Computed values

Al0.67Sc0.33N with 12.5% cation-site In doping in the layered-hexagonal (h-BN-type) phase, layers held planar (cell and ions relaxed to zero stress, single Al26Sc16In6N48 SQS cell) was studied in PBEsol (remark: not checked against measurements), where its lattice constant a equals 3.486 Å and its lattice constant c equals 4.368 Å.
bulk NiAs-type MoN (stress-free) was studied in r2SCAN+rVV10 (remark: not checked against measurements), where its lattice constant a equals 2.852 Å and its lattice constant c equals 5.681 Å.
ZB GaN containing 8.33% zinc and 8.33% zirconium (cation basis) (cell and ions relaxed to zero stress, single Ga40Zn4Zr4N48 SQS cell) was studied in r²SCAN (remark: not checked against measurements), where its lattice constant a equals 4.548 Å.
polar orthorhombic (Pca21) ZrO2 with Sm on 6.25% of the cation sites and compensating vacancies on 1.56% of the O sites (stress-free, one quasi-random Zr30Sm2O63 cell) was studied in HSE06 (remark: not checked against measurements), where its lattice constant a equals 5.290 Å, its lattice constant b equals 5.079 Å and its lattice constant c equals 5.119 Å.
CdHf (space group P4/nmm, #129) was studied in r²SCAN, where its lattice constant a equals 3.059 Å and its lattice constant c equals 9.104 Å.
Zn/O co-substituted wurtzite Al0.75Sc0.25N (4.17% of cation sites Zn, 4.17% of anion sites O) (cell and ions relaxed to zero stress, single Al34Sc12Zn2N46O2 SQS cell) was studied in PBEsol (remark: not checked against measurements), where its lattice constant a equals 3.226 Å and its lattice constant c equals 5.012 Å.
Be2Nb3 (space group P4/mbm, #127) was studied in r²SCAN, where its lattice constant a equals 6.5087 Å and its lattice constant c equals 3.3628 Å. Experiment gives it a = 6.5, c = 3.36 Å.
HfO2 (polar orthorhombic Pca2₁) doped with La on 6.25% of the cation sublattice and charge-balanced by vacancies on 1.56% of O sites ((001) film, in-plane biaxial strain +2%, a single quasi-random Hf30La2O63 configuration) was studied in r²SCAN (remark: not checked against measurements), where its lattice constant a equals 5.387 Å, its lattice constant b equals 5.158 Å and its lattice constant c equals 5.054 Å.